First-principles data

cyclic CCCHCH(O)CHCH adsorbed on the Ru(10-15) surface was studied in rev-vdW-DF2 (remark: this method missed its lab check), where its E<sub>form</sub> (ref. H<sub>2</sub>O(g), CH<sub>4</sub>(g), H<sub>2</sub>(g)) equals 5.56 eV.
Within r2SCAN meta-GGA, interstitial H near the interface of amorphous SiO<sub>2</sub> on amorphous InGaZnO<sub>4</sub> (model 2) (3.5 Å into the amorphous InGaZnO4 from interface 2, bonded to 1 O at charge +1, bonded to 1 Ga + 1 In at charge -1, Fermi level at the VBM of amorphous InGaZnO4, against H2 molecules) (remark: one site in one model; a charge may be bound only by the small cell; not checked against measurements) is found to have an E<sub>f</sub> (q = 0) of 2.47 eV.
low-density amorphous InGaZnO<sub>4</sub> (4.75 g/cm³) with one O atom replaced by F (at an O site originally bonded to Ga at 1.83 Å, Ga at 1.85 Å, Zn at 1.90 Å, Fermi level at the conduction band minimum, against ½F2 and ½O2) was studied in HSE06 hybrid DFT (remark: a learned potential made the glass; not checked against measurements; one site in one model), where its E<sub>f</sub> (q = +1) equals -0.53 eV and its E<sub>f</sub> (q = -1) equals 0.23 eV.
CCN adsorbed on Al-terminated θ-CuAl2(001) was studied in rev-vdW-DF2 (remark: this method missed its lab check), where its E<sub>form</sub> (ref. CH<sub>4</sub>(g), NH<sub>3</sub>(g), H<sub>2</sub>(g)) equals 3.13 eV.